compound  case  functional  remark  result
CHC* → C2* + H* on Co/Si-terminated CoSi(100)  -  r2SCAN+rVV10//rev-vdW-DF2  not checked against measurements; the slab's lower magnetic state isn't used  reaction energy with each species adsorbed separately 0.34 eV
one K atom on free-standing monolayer 1H-WSe2 with two neighbouring Se vacancies in the upper face  at the transition state for passing through  r2SCAN+rVV10  -  sheet deformation energy 5.86 eV
Sc in place of Al paired with Sc in place of Al at the 180° domain wall on (11-20) in wurtzite AlN  the armchair inversion boundary, charge 0, defect at (0.333, 0.667, 0) and (-0.333, 0.333, -0.5) of the non-polar parent's cell, one defect per 107 Å² of wall, wall moving held flat  LDA on r2SCAN+rVV10 geometries  not checked against measurements  overall barrier to wall passage through the defect, lower-barrier direction 2.078 eV; overall barrier to wall passage through the defect, higher-barrier direction 2.099 eV; ΔE‡ for motion of the undefected domain wall, same area of wall 1.946 eV
freestanding AlN thin film with (0001) orientation and 6 cation layers derived from the wurtzite structure (P63mc)  2×2 cell, adsorbates: NH2⁻ (positive face) and H⁺ (negative face), coverage 4 per 33 Å² on each face  r2SCAN+rVV10  not checked against measurements; unsure, as the film's gap is nearly or fully closed in r2SCAN+rVV10; rough  triplet–singlet energy difference (positive when the singlet is lower) 1.0 eV
gaseous nBuSH  name: 1-butanethiol  binary-encounter-Bethe (BEB) theory on Hartree-Fock orbitals with an ωB97M-V threshold  not checked against measurements  total cross section for ionization by electron impact at 10 eV 0.182 Å²; total cross section for ionization by electron impact at 12 eV 0.613 Å²; total cross section for ionization by electron impact at 15 eV 1.97 Å²; total cross section for ionization by electron impact at 20 eV 5.24 Å²; total cross section for ionization by electron impact at 30 eV 10.0 Å²; total cross section for ionization by electron impact at 50 eV 13.9 Å²
CCHCHCHC* → CCHCHCC* + H* on Rh(211)  -  rev-vdW-DF2  not checked against measurements  reaction energy with each species adsorbed separately 0.41 eV
slab model of the monoclinic Hf0.5Zr0.5O2 (111) surface (P21/c, free-standing, 5 cation layers)  alternating planes of hafnium and zirconium, uptake of 4 HF per 49 Å² cell on each face  r2SCAN+rVV10  not checked against measurements; sensitive to the arrangement of H  mean bond length of F bound to 1 cation (at the face with the lower vacuum level) 1.98 Å; mean Bader charge of F bound to 1 cation (at the face with the lower vacuum level) -0.74 e; average bond length of 2-fold coordinated F at the surface with the lower vacuum level 2.08 Å; average Bader charge of F bonded to 2 cations at the surface with the lower vacuum level -0.76 e; average bond length of 3-fold coordinated O at the surface with the lower vacuum level 2.08 Å; average Bader charge of O bonded to 3 cations at the surface with the lower vacuum level -1.30 e
the gas-phase reaction HfI4 + H2O → HfI3(OH) + HI  -  transition-state theory on ωB97M-V//PBE0-D3(BJ)  not checked against measurements; the barrier from the reactants' complex may be much higher  log10 of the effective first-order rate constant in s⁻¹ for 100 Pa of coreactant at 200 °C 1.4; log10 of the effective first-order rate constant in s⁻¹ for 100 Pa of coreactant at 300 °C 1.8; log10 of the effective first-order rate constant in s⁻¹ for 100 Pa of coreactant at 400 °C 2.0